Calculated properties

TiTaMoAl (space group P4mm), (110) surface, 9.2 Å film
functional: HSE06
remark: doubtful: it includes the strain energy of another functional's geometry
specific surface energy: 2.45 J/m²

cubic Cu1 Sb1 Sn1 (space group F-43m)
functional: PBEsol
bulk elastic modulus: 75 GPa

monoclinic Co2 Fe1(001) surface (space group C2/m), 4.0 Å slab
functional: PBEsol
density of states within about 0.2 eV of the Fermi energy: 1.086 states/eV per atom
DOS spin polarization near E_F: -71.97 %
maximum local spin moment: 2.804 μB

tetragonal As1 Ni5 Ti1 (space group P4/mmm), neutral Ti vacancy, 28-atom host supercell
functional: HSE06
density of states within about 0.4 eV of the Fermi energy: 0.206 states/eV per atom

hexagonal Ba4 Cu1 Pd1 Zn2 (space group P-6m2)
functional: PET-OMat-S (machine-learned potential)
formation enthalpy: -0.29 eV atom⁻¹

orthorhombic Ag2 S2 Se1 Sn1(100) surface (space group Cmc21), 12.2 Å slab
functional: r2SCAN
ionization potential (IP): 5.59 eV

AgCu2PS4 (space group Pmn21)
functional: HSE06
calculated widest band gap in the vicinity of the Fermi level: 2.427 eV
calculated energy separation between the highest filled and lowest empty states: 2.427 eV

A15 V3Pd, substitutional Ru impurity at the vanadium site, 1 out of 24
functional: r2SCAN
lattice parameter a: 4.781 Å
⟨d⟩ from the doped site to its 14 NNs: 2.781 Å
relative change in volume per atom: 0.002 %